First-principles data

- Al1 B4 Li1 O12 Sn2 [No. 148]: r²SCAN heat of formation -2.41 eV atom⁻¹
- Al7 Co8 Mg1 [No. 221]: r²SCAN heat of formation -0.43 eV atom⁻¹